Simulation summary

Within r2SCAN, CuPd2F6 in P21/c is found to have a maximum altermagnetic splitting ΔE_max of 0.20 eV, a mean altermagnetic band splitting of 0.047 eV and an energy of the lowest non-altermagnetic order relative to the lowest altermagnetic order of 14.3 meV per magnetic atom. CsCrCl3 in Cc was studied in r2SCAN+U+rVV10, where its maximum altermagnetic splitting ΔE_max equals 0.09 eV, its mean altermagnetic band splitting equals 0.031 eV and its energy of the lowest non-altermagnetic order relative to the lowest altermagnetic order equals 15.6 meV per magnetic atom. Within r2SCAN+U, Fe2O(PO4) in C2/c is found to have a maximum altermagnetic splitting ΔE_max of 0.55 eV, a mean altermagnetic band splitting of 0.192 eV and an energy of the lowest non-altermagnetic order relative to the lowest altermagnetic order of 27.6 meV per magnetic atom. CuCl2 in Pbca was studied in r2SCAN, where its maximum altermagnetic splitting ΔE_max equals 0.05 eV, its mean altermagnetic band splitting equals 0.007 eV and its energy of the lowest non-altermagnetic order relative to the lowest altermagnetic order equals 0.3 meV per magnetic atom. Ca2MnFeO5 in Pmc21 was studied in r2SCAN, where its maximum altermagnetic splitting ΔE_max equals 0.06 eV, its mean altermagnetic band splitting equals 0.013 eV and its energy of the lowest non-altermagnetic order relative to the lowest altermagnetic order equals 7.6 meV per magnetic atom. Mn2CrBr6 in Pnnm was studied in r2SCAN+U+rVV10, where its maximum altermagnetic splitting ΔE_max equals 0.30 eV, its mean altermagnetic band splitting equals 0.094 eV and its energy of the lowest non-altermagnetic order relative to the lowest altermagnetic order equals 6.5 meV per magnetic atom. Within r2SCAN+U, FeClF2 in P42/mnm is found to have a maximum altermagnetic splitting ΔE_max of 0.40 eV, a mean altermagnetic band splitting of 0.059 eV and an energy of the lowest non-altermagnetic order relative to the lowest altermagnetic order of 2.9 meV per magnetic atom. Within r2SCAN+U, MnFeCl4 in P-421m is found to have a maximum altermagnetic splitting ΔE_max of 0.58 eV and an energy of the lowest non-altermagnetic order relative to the lowest altermagnetic order of 7.0 meV per magnetic atom. MnTiO2F2 in I41md was studied in r2SCAN+U, where its maximum altermagnetic splitting ΔE_max equals 0.34 eV, its mean altermagnetic band splitting equals 0.076 eV and its energy of the lowest non-altermagnetic order relative to the lowest altermagnetic order equals 1.2 meV per magnetic atom. NaFeI2F2 in I4122 was studied in r2SCAN+U, where its maximum altermagnetic splitting ΔE_max equals 0.63 eV, its mean altermagnetic band splitting equals 0.062 eV and its energy of the lowest non-altermagnetic order relative to the lowest altermagnetic order equals 2.5 meV per magnetic atom. Within r2SCAN+U, VF2 in I41/amd is found to have a maximum altermagnetic splitting ΔE_max of 0.20 eV, a mean altermagnetic band splitting of 0.047 eV and an energy of the lowest non-altermagnetic order relative to the lowest altermagnetic order of 0.9 meV per magnetic atom. CoF3 in C2/c was studied in r2SCAN+U, where its maximum altermagnetic splitting ΔE_max equals 0.26 eV, its mean altermagnetic band splitting equals 0.056 eV and its energy of the lowest non-altermagnetic order relative to the lowest altermagnetic order equals 29.5 meV per magnetic atom. Within r2SCAN+U, ZnMnF4 in I41md is found to have a maximum altermagnetic splitting ΔE_max of 0.23 eV and a mean altermagnetic band splitting of 0.064 eV. KTcO2F in I41/amd was studied in r2SCAN+rVV10, where its maximum altermagnetic splitting ΔE_max equals 0.36 eV, its mean altermagnetic band splitting equals 0.064 eV and its energy of the lowest non-altermagnetic order relative to the lowest altermagnetic order equals 80.5 meV per magnetic atom. Within r2SCAN+rVV10, CuFeO(AsO4) in C2/c is found to have a maximum altermagnetic splitting ΔE_max of 0.37 eV, a mean altermagnetic band splitting of 0.062 eV and an energy of the lowest non-altermagnetic order relative to the lowest altermagnetic order of 21.5 meV per magnetic atom. Within r2SCAN+rVV10, Mn2CoH5Se in I4mm is found to have a maximum altermagnetic splitting ΔE_max of 0.40 eV, a mean altermagnetic band splitting of 0.090 eV and an energy of the lowest non-altermagnetic order relative to the lowest altermagnetic order of 0.5 meV per magnetic atom.